According to r2SCAN meta-GGA, Pd4Cu3 [R-3m] has an electrons per atom (filled shells, Pd 4d) of 9.4, a band centre from the Fermi level (filled shells, Pd 4d) of -2.50 eV, an electrons per atom (filled shells, Cu 3d) of 9.8 and a band centre from the Fermi level (filled shells, Cu 3d) of -2.14 eV.
According to r²SCAN+rVV10, CeAgH₂Br₈ [P1̄] has an electrons per atom (filled shells, Ag 4d) of 9.6, a band centre from the valence band top (filled shells, Ag 4d) of -3.32 eV, an electrons per atom (filled shells, Ce 5d) of 2.0, an electrons per atom (filled shells, Ce 4f) of 1.0, a band centre from the valence band top (filled shells, Ce 4f) of -0.96 eV and an electrons per atom (filled shells, H 1s) of 0.5.
At the r2SCAN meta-GGA level, V₄Mn₅Ga [P4/mmm] shows an electrons per atom (filled shells, V 3d) of 3.9, a band centre from the Fermi level (filled shells, V 3d) of -1.87 eV, an electrons per atom (filled shells, Mn 3d) of 5.7, a band centre from the Fermi level (filled shells, Mn 3d) of -2.65 eV, an electrons per atom (filled shells, Ga 4s) of 1.2 and a band centre from the Fermi level (filled shells, Ga 4s) of -7.50 eV.
According to r²SCAN+rVV10, SrPuO₂(TeO₃)₂ [C2/m] has an electrons per atom (filled shells, Pu 6d) of 1.6, a band centre from the valence band top (filled shells, Pu 6d) of -3.86 eV, an electrons per atom (filled shells, Pu 5f) of 4.8, a band centre from the valence band top (filled shells, Pu 5f) of -1.67 eV, an electrons per atom (filled shells, Te 5s) of 1.3 and a band centre from the valence band top (filled shells, Te 5s) of -7.90 eV.
At the r2SCAN meta-GGA level, Ba3CuGa4 [Pmmn] shows an electrons per atom (filled shells, Ga 4p) of 2.7 and a band centre from the Fermi level (filled shells, Ga 4p) of -1.86 eV.
According to r2SCAN meta-GGA, ErV6Sn6 [P6/mmm] has an electrons per atom (filled shells, Er 5d) of 2.5, a band centre from the Fermi level (filled shells, Er 5d) of -2.36 eV, an electrons per atom (filled shells, V 3d) of 4.0, a band centre from the Fermi level (filled shells, V 3d) of -1.42 eV, an electrons per atom (filled shells, Sn 5s) of 1.4 and a band centre from the Fermi level (filled shells, Sn 5s) of -7.68 eV.
At the r2SCAN meta-GGA level, TaNi₄Ga₃ [R3̄m] shows an electrons per atom (filled shells, Ta 5d) of 4.1, a band centre from the Fermi level (filled shells, Ta 5d) of -3.33 eV, an electrons per atom (filled shells, Ni 3d) of 8.9, a band centre from the Fermi level (filled shells, Ni 3d) of -2.34 eV, an electrons per atom (filled shells, Ga 4s) of 1.1 and a band centre from the Fermi level (filled shells, Ga 4s) of -7.76 eV.
According to r2SCAN meta-GGA, Pd₅AlSn [P4/mmm] has an electrons per atom (filled shells, Pd 4d) of 9.4, a band centre from the Fermi level (filled shells, Pd 4d) of -2.77 eV, an electrons per atom (filled shells, Al 3p) of 2.0, a band centre from the Fermi level (filled shells, Al 3p) of -3.12 eV, an electrons per atom (filled shells, Sn 5s) of 1.4 and a band centre from the Fermi level (filled shells, Sn 5s) of -7.74 eV.
At the r2SCAN meta-GGA level, SrAu₂Si₂ [I4/mmm] shows an electrons per atom (filled shells, Au 5d) of 9.6, a band centre from the Fermi level (filled shells, Au 5d) of -5.30 eV, an electrons per atom (filled shells, Si 3p) of 3.3 and a band centre from the Fermi level (filled shells, Si 3p) of -3.53 eV.
According to r²SCAN+rVV10, Pb₂MgSnCl₈ [P2/m] has an electrons per atom (filled shells, Pb 6s) of 2.0, a band centre from the valence band top (filled shells, Pb 6s) of -6.55 eV, an electrons per atom (filled shells, Pb 6p) of 1.2, an electrons per atom (filled shells, Sn 5s) of 2.0, a band centre from the valence band top (filled shells, Sn 5s) of -4.53 eV and an electrons per atom (filled shells, Sn 5p) of 1.3.
According to r²SCAN+rVV10, C₂₀H₁₅N₃O [P1̄] has an electrons per atom (filled shells, N 2p) of 3.3 and a band centre from the valence band top (filled shells, N 2p) of -4.95 eV.
According to r2SCAN meta-GGA, PuPd₂GeSi [I4mm] has an electrons per atom (filled shells, Ge 4s) of 1.2, a band centre from the Fermi level (filled shells, Ge 4s) of -9.14 eV, an electrons per atom (filled shells, Ge 4p) of 2.8, a band centre from the Fermi level (filled shells, Ge 4p) of -3.25 eV, an electrons per atom (filled shells, Si 3p) of 2.7 and a band centre from the Fermi level (filled shells, Si 3p) of -3.49 eV.
According to r2SCAN meta-GGA, AcZnTaO₅ [C2/c] has an electrons per atom (filled shells, Zn 3d) of 9.9, a band centre from the valence band top (filled shells, Zn 3d) of -4.33 eV, an electrons per atom (filled shells, Ac 6d) of 1.0, a band centre from the valence band top (filled shells, Ac 6d) of -2.85 eV, an electrons per atom (filled shells, Ac 5f) of 0.4 and a band centre from the valence band top (filled shells, Ac 5f) of -2.24 eV.
According to r2SCAN meta-GGA, ZrTi₂Co₂ [Cmc2₁] has an electrons per atom (filled shells, Zr 4d) of 3.1, a band centre from the Fermi level (filled shells, Zr 4d) of -2.09 eV, an electrons per atom (filled shells, Ti 3d) of 2.9, a band centre from the Fermi level (filled shells, Ti 3d) of -1.97 eV, an electrons per atom (filled shells, Co 3d) of 7.9 and a band centre from the Fermi level (filled shells, Co 3d) of -2.12 eV.
At the r²SCAN+rVV10 level, RbLiTcCl₆ [P3̄1c] shows an electrons per atom (filled shells, Rb 4p) of 6.0, a band centre from the valence band top (filled shells, Rb 4p) of -9.07 eV, an electrons per atom (filled shells, Tc 4d) of 5.1, a band centre from the valence band top (filled shells, Tc 4d) of -2.78 eV, an electrons per atom (filled shells, Cl 3p) of 5.5 and a band centre from the valence band top (filled shells, Cl 3p) of -2.02 eV.
At the r2SCAN meta-GGA level, Ta₄Sn [C2/m] shows an electrons per atom (filled shells, Ta 5d) of 4.0, a band centre from the Fermi level (filled shells, Ta 5d) of -1.99 eV, an electrons per atom (filled shells, Sn 5s) of 1.3, a band centre from the Fermi level (filled shells, Sn 5s) of -8.57 eV, an electrons per atom (filled shells, Sn 5p) of 2.9 and a band centre from the Fermi level (filled shells, Sn 5p) of -3.97 eV.